When Tm₂O₂S (P3̄m1, no. 164) is calculated with r2SCAN+rVV10, the formation energy from the elements is -3.64 eV per atom.
When CeZr2N4 (Pnma) is calculated with r²SCAN, the formation energy from the elements is -1.71 eV per atom.
We ran r²SCAN on Ga3RhO6 (C2/m) and found that its formation energy from the elements is -1.77 eV per atom.
When LaBN₂ (R3̄c, no. 167) is calculated with HSE06, the formation energy from the elements is -1.44 eV per atom.
We ran r²SCAN on Sn₇Zr₂₄TeO₆₄ (P4̄3m, no. 215) and found that its formation energy from the elements is -3.19 eV per atom.
When Ag₃CsI₄ (C2/m, no. 12) is calculated with r2SCAN+rVV10, the formation energy from the elements is -0.65 eV per atom.
We ran r²SCAN on Sn3Ta7O20 (C2/c) and found that its formation energy from the elements is -2.72 eV per atom.
We ran r²SCAN on Zn₂CuPt (I4/mmm, no. 139) and found that its formation energy from the elements is -0.40 eV per atom.
When CdV2O5 (Cmcm) is calculated with r²SCAN, the formation energy from the elements is -2.29 eV per atom.
We ran r²SCAN on Pd₆LaCa (P4mm, no. 99) (spin polarization neglected) and found that its formation energy from the elements is -0.67 eV per atom.
We ran r2SCAN+U+rVV10 on H₉O₄₉PbFe₅S₁₂ (P1, no. 1) and found that its formation energy from the elements is -1.45 eV per atom.
We ran r²SCAN on BaCe2Ir5 (R-3m) (no spin) and found that its formation energy from the elements is -0.60 eV per atom.
We ran HSE06 on ordered BeGeAs₀.₅P₁.₅ (C2, no. 5) and found that its formation energy from the elements is -0.32 eV per atom.
When GdBi11Ge12Te36 (P321) is calculated with r2SCAN+rVV10, the formation energy from the elements is -0.24 eV per atom.
When SnAg₂BaS₄ (I222, no. 23) is calculated with r²SCAN, the formation energy from the elements is -0.93 eV per atom.
We ran r2SCAN+rVV10 on SnAlNaP₂ (R3m, no. 160) and found that its formation energy from the elements is -0.49 eV per atom.
We ran r2SCAN+rVV10 on In₂Y₃CsSe₆ (P1̄, no. 2) and found that its formation energy from the elements is -1.69 eV per atom.
We ran r2SCAN+U on V₂InFeO₈ (C2/m, no. 12) and found that its formation energy from the elements is -2.14 eV per atom.
When Cs16Ag7Bi8GaCl48 (Fm-3m) is calculated with HSEsol, the formation energy from the elements is -1.47 eV per atom.
We ran HSE06+D3 on Ag₂BaTe₂ (Pnma, no. 62) and found that its formation energy from the elements is -0.94 eV per atom.
When TlMg5Cd2AlSe8 (P21/m) is calculated with r²SCAN, the formation energy from the elements is -1.12 eV per atom.
When HgAg₂SiSe₄ (Pmn2₁, no. 31) is calculated with r2SCAN+rVV10, the formation energy from the elements is -0.30 eV per atom.
When AuSrRbTe (P4/mmm, no. 123) is calculated with r2SCAN+rVV10, the formation energy from the elements is -1.02 eV per atom.
We ran r2SCANh on Ti₇PdSi₁₆O₄₈ (P1, no. 1) and found that its formation energy from the elements is -2.95 eV per atom.
We ran r²SCAN on Be₂Ni₉Ge₄ (I4̄2m, no. 121) and found that its formation energy from the elements is -0.30 eV per atom.
When CuYTe₂ (P3̄m1, no. 164) is calculated with r2SCAN+D4, the formation energy from the elements is -0.98 eV per atom.
When WTaY₅O₁₂ (P1̄, no. 2) is calculated with r²SCAN, the formation energy from the elements is -3.51 eV per atom.
We ran HSE06+D3 on Cd5SeS4 (R3m) and found that its formation energy from the elements is -0.73 eV per atom.
When In2SeS2 (Cm) is calculated with r2SCAN+rVV10, the formation energy from the elements is -0.71 eV per atom.
When Ga₃TlN₄ (I4̄2m, no. 121) is calculated with HSE06, the formation energy from the elements is -0.11 eV per atom.
We ran r²SCAN on PdNi₂Ta (P4/nmm, no. 129) and found that its formation energy from the elements is -0.35 eV per atom.
When Zr₃GeO₇ (P1̄, no. 2) is calculated with r2SCANh, the formation energy from the elements is -3.27 eV per atom.